DFT results

Q: What does ωB97M-V/SMD//B3LYP-D4 give for the second intermediate in the aqueous cleavage of the Ga-O bond of Ga(OH)2(H2O)-OSi(OH)3 (a cluster model of a silicate of Ga) by H3PO4 (3 further explicit waters, etchant at 1 mol/L, a path on which the metal first binds the new group; at this point: with the bond whole and a new group other than water on the metal)?
A: The Ga(central)–O(leaving) Wiberg index is 0.57, the intrinsic atomic orbital partial charge on the central gallium atom is 1.30 e and the leaving O atom charge (IAO) is -1.03 e.